Simulation summary

Compound, Functional, Remark, Result
Br transfer from adsorbed SiHBr to the Si/Ti-terminated C54-TiSi2(131) surface (unit cell with a < b < c) to give SiH* and Br*, harmonic transition-state theory on rev-vdW-DF2, this method missed its lab check on barriers, log10 k_fwd (s⁻¹) at 200 °C 12.2; log10 k_fwd (s⁻¹) at 300 °C 12.3; log10 k_fwd (s⁻¹) at 400 °C 12.3; log10 of the reverse reaction rate per site in s⁻¹ at unit coverages and 300 °C 6.4
reaction Mo(C6H6)* → Mo(cyclo[CCHCHCHCHCH])* + H* on Mo(111), harmonic transition-state theory on optB88-vdW//rev-vdW-DF2, the same calculation in rev-vdW-DF2 missed its lab check on barriers, log10 k_fwd (s⁻¹) at 200 °C 4.6; log10 k_fwd (s⁻¹) at 300 °C 5.9; log10 k_fwd (s⁻¹) at 400 °C 6.9; log10 of the reverse reaction rate per site in s⁻¹ at unit coverages and 300 °C 4.5
RhH(CO)2* dissociation to Rh(CO)2* + H* on the RhAl(110) surface exposing both Al and Rh, harmonic transition-state theory on rev-vdW-DF2, this method missed its lab check on barriers, log10 k_fwd (s⁻¹) at 200 °C 11.7; log10 k_fwd (s⁻¹) at 300 °C 12.0; log10 k_fwd (s⁻¹) at 400 °C 12.2; log10 of the reverse reaction rate per site in s⁻¹ at unit coverages and 300 °C 8.4
the reaction cyclo[CH(O)CHCH2CH2CHCH]* + O* → cyclo[CH(O)CHCH2CHCHCH]* + OH* on Ir(111), harmonic transition-state theory on rev-vdW-DF2, "this method missed its lab check on barriers; a lower path, on which other bonds change too, may exist", "log10 of the site-normalized forward rate constant in s⁻¹ at unit coverages, 200 °C 1.5; log10 of the site-normalized forward rate constant in s⁻¹ at unit coverages, 300 °C 3.6; log10 of the site-normalized forward rate constant in s⁻¹ at unit coverages, 400 °C 5.1; log10 of the reverse reaction rate per site in s⁻¹ at unit coverages and 300 °C -0.5"